First-principles data

Task: estimate the r2SCAN on HSE06 geometries result for a vacancy on the O sublattice adjacent to a Ga atom occupying a Hf lattice site (V_O–Ga_Hf) in HfZrO4 in Pc (polar orthorhombic phase, Hf and Zr in alternate (001) planes, charge +2, spin 1/2, on the O site with 2 Hf and 1 Zr at a mean 2.11 Å, about C1 symmetry, nucleus: Ga with 5 O at 1.88 to 2.12 Å, part of the defect, 2.01 Å from the atom with the most spin) (remark: the sign means little, as η is near 1).
Answer: ⁶⁹Ga quadrupole coupling constant 17.7 MHz

Q: What does DD-PBE0 on HSE06 geometries give for a Fe atom occupying a Ga lattice site adjacent to a Cd atom occupying a Ga lattice site (Fe_Ga–Cd_Ga) in wurtzite GaN (charge -1, spin 5/2, about Cs symmetry, nucleus: Ga with 4 N at 1.90 to 1.96 Å, 3.2 Å from the atom with the most spin, mean of 2 alike)?
A: The ⁶⁹Ga quadrupole coupling constant is -10.5 MHz and the Voronoi atomic spin population ρ is 0.015 electrons.

Q: What does r2SCAN on HSE06 geometries give for a Ta atom occupying a Ga lattice site (Ta_Ga) in beta-Ga2O3 (charge +1, spin 1/2, on the Ga site with 6 O at a mean 2.00 Å, about Cs symmetry, nucleus: Ga with 6 O at 1.91 to 2.08 Å, 3.14 Å from the atom with the most spin, mean of 2 alike) (remark: sensitive to the k-mesh)?
A: The ⁶⁹Ga quadrupole coupling constant is 7.30 MHz and the Voronoi atomic spin population ρ is 0.023 electrons.

Q: What does r2SCAN on HSE06 geometries give for a W atom occupying an In lattice site adjacent to a Mg atom occupying a Zn lattice site (W_In–Mg_Zn) in InGaZnO4 in P2/m (Ga and Zn ordered in rows, charge +1, spin 1, on the In site with 6 O at a mean 2.19 Å, about C1 symmetry, nucleus: Ga with 5 O at 1.86 to 2.16 Å, 3.6 Å from the atom with the most spin) (remark: sensitive to the k-mesh)?
A: The ⁶⁹Ga quadrupole coupling constant is 16.0 MHz and the Voronoi atomic spin population ρ is 0.002 electrons.

Q: What does DD-PBE0 on HSE06 geometries give for a N atom occupying an O lattice site adjacent to a Ga atom occupying a Zn lattice site (N_O–Ga_Zn) in zincite (ZnO) (charge +1, spin 1/2, about Cs symmetry, nucleus: Ga with 3 O at 1.87 to 1.88 Å and 1 N at 1.89 Å, part of the defect, 1.89 Å from the atom with the most spin)?
A: The ⁶⁹Ga quadrupole coupling constant is -17.3 MHz and the Voronoi atomic spin population ρ is -0.001 electrons.